First-principles data

According to PBEsol, a (100) slab of Fe$_{5}$Ni$_{7}$ [C2/m] (10.5 Å film) has an E$_{vac}$ − E$_{F}$ of 4.74 eV.